DFT results

We ran the study of doping limits (r2SCAN+rVV10, against HSE06's band edges) on orthorhombic ordered ZnSn0.5Si0.5N2 (Pmn21) and found that its n-type Fermi-level limit below E_C is 0.17 eV and its p-type pinning energy relative to the VBM is 0.81 eV. We ran the study of doping limits (r2SCAN+rVV10, against HSE06's band edges) on orthorhombic ZnLiI3 (Cmc21) and found that its n-type Fermi-level limit below E_C is 1.55 eV and its p-type pinning energy relative to the VBM is 0.52 eV. We ran the study of doping limits (r2SCAN, against HSE06's band edges) on trigonal In4Sc2O9 (P-3c1) and found that its n-type Fermi-level limit below E_C is -0.52 eV and its p-type pinning energy relative to the VBM is 0.85 eV. When monoclinic ZnMg2Te3 (Cc) is calculated with the study of doping limits (r2SCAN+rVV10, against HSE06's band edges), the n-type Fermi-level limit below E_C is 0.46 eV, the p-type pinning energy relative to the VBM is 0.06 eV and the max(n-type doping limit below CBM, p-type doping limit above VBM) is 0.46 eV. When trigonal ordered Mg0.2Zn0.8Se (P3m1) is calculated with the study of doping limits (r2SCAN+rVV10, against HSE06's band edges), the n-type Fermi-level limit below E_C is -0.04 eV, the p-type pinning energy relative to the VBM is -0.24 eV and the max(n-type doping limit below CBM, p-type doping limit above VBM) is -0.04 eV. When triclinic CuGe12Si16As3 (P1) is calculated with the study of doping limits (r2SCAN, against HSE06's band edges), the n-type Fermi-level limit below E_C is 0.85 eV and the p-type pinning energy relative to the VBM is 0.36 eV. We ran the study of doping limits (r2SCAN, against HSE06's band edges) on Pb2SnO4 (P42/mbc) and found that its n-type Fermi-level limit below E_C is -0.10 eV and its p-type pinning energy relative to the VBM is 0.13 eV. When Ag2ZnSiSe4 (I-4) is calculated with the study of doping limits (r2SCAN, against HSE06's band edges), the n-type Fermi-level limit below E_C is 0.73 eV and the p-type pinning energy relative to the VBM is 0.24 eV. We ran the study of doping limits (r2SCAN, against HSE06's band edges) on chalcopyrite MgSiAs2 and found that its n-type Fermi-level limit below E_C is 0.07 eV, its p-type pinning energy relative to the VBM is 0.04 eV and its lower of the two doping limits, each measured into the gap from its band edge is 0.04 eV. We ran the study of doping limits (r2SCAN, against HSE06's band edges) on orthorhombic HgSO4 (Pmn21) and found that its n-type Fermi-level limit below E_C is 0.39 eV, its p-type pinning energy relative to the VBM is 0.71 eV and its lower of the two doping limits, each measured into the gap from its band edge is 0.39 eV. When monoclinic Ga2BaAs2 (P21/c) is calculated with the study of doping limits (r2SCAN+rVV10, against HSE06's band edges), the n-type Fermi-level limit below E_C is 0.26 eV and the p-type pinning energy relative to the VBM is -0.47 eV. We ran the study of doping limits (r2SCAN+rVV10, against HSE06's band edges) on HgGaSbTe (R3m) and found that its n-type Fermi-level limit below E_C is -0.34 eV and its p-type pinning energy relative to the VBM is 0.17 eV.